DFT results

Crystal & Space group & Theory & Remark & Result \\
\hline
WPt$_{4}$Cu$_{3}$ & I4/mmm & DFT-r2SCAN & - & compression modulus 228 GPa \\
Ca$_{3}$Ga$_{8}$ & Immm & DFT-r2SCAN & - & 400–700 nm absorption cross section per volume of a sphere in water in the small-particle limit 13 μm²/μm³; 700–1350 nm absorption cross section per volume of a sphere in water in the small-particle limit 6.1 μm²/μm³ \\
RbCaPSe$_{4}$ & P2$_{1}$/m & r2SCAN+rVV10 & - & electric field gradient V$_{zz}$ at Rb 2.91 ×10²¹ V/m²; EFG asymmetry (Rb) 0.61; Rb quadrupolar coupling constant C$_{Q}$ (absolute value) 9.39 MHz; highest-frequency Rb NQR line 4.98 MHz; electric field gradient V$_{zz}$ at Ca 1.54 ×10²¹ V/m²; EFG asymmetry (Ca) 0.81 \\
Ag$_{2}$HgGeSeS$_{3}$ & Cm & r2SCAN shifted to the HSE06 gap & - & n$_{∞}$ 2.75; optical permittivity ε$_{opt}$ 7.55; real refractive index (589 nm) 2.94; birefringence in the long-wavelength limit 0.079; birefringence at a wavelength of 589 nm 0.158; optical absorption edge at 1 μm⁻¹ (direct transitions only) 1.10 eV \\
C$_{17}$H$_{18}$O$_{3}$ & P-1 & r2SCAN+rVV10 & - & stiffness coefficient c$_{45}$ 0.2 GPa; stiffness coefficient c$_{46}$ 1.5 GPa; stiffness coefficient c$_{56}$ 0.4 GPa \\
Mn$_{2}$VCl$_{6}$ & C2/m & r2SCAN+U+rVV10 & - & valence-band density-of-states effective mass 7.3 mₑ; effective valence band density of states (300 K) 4.9e+20 cm⁻³; separation of the two highest valence bands in the VBM spin channel 0.11 eV \\
Zr$_{8}$CO$_{3}$ & C2/m & DFT-r2SCAN & metallic, and in good metals electrons carry most of the heat & bulk/shear modulus ratio 1.81; longitudinal speed of sound 6.47 km s⁻¹; transverse sound velocity 3.65 km s⁻¹; average sound velocity 4.06 km s⁻¹; Debye characteristic temperature 476 K; minimum lattice thermal conductivity 1.2 W/(m·K) \\
SmPdCd & P-62m & DFT-r2SCAN & - & L* 77; a* -1; CIELAB b* 6; chroma in the CIE L*a*b* colour space 6 \\
TiTaMo$_{6}$ & P4/mmm & DFT-r2SCAN & - & L* 81; a* 1; CIELAB b* 0.00; chroma in the CIE L*a*b* colour space 1 \\
C$_{16}$H$_{14}$CdN$_{6}$S$_{4}$ & P-1 & r2SCAN+rVV10 & - & stiffness coefficient c$_{45}$ -1.8 GPa; stiffness coefficient c$_{46}$ 5.3 GPa; stiffness coefficient c$_{56}$ 2.3 GPa \\
C$_{9}$H$_{6}$O$_{4}$ & P2$_{1}$/c & r2SCAN+rVV10 & - & enthalpy of formation -0.3 eV/atom \\
RbPbAs & P6$_{3}$mc & r2SCAN+rVV10 & - & energy separation ΔE to the next valence band 0.55 eV \\